Simulation summary

formula; symmetry; case; functional; result
monoclinic Ta2RuSi2; C2/m, No. 12; neutral tantalum-site vacancy, 30-atom cell; DFT-HSE06; calculated gap between filled and empty levels 0.000 eV
orthorhombic GdSeO3Cl; Pnma, No. 62; fluorine on the oxygen site (2-fold site), 1 in 12; r2SCANh; "calculated gap between filled and empty levels 2.196 eV; net spin moment of the cell 27 μB; largest spin moment on one atom 6.936 μB"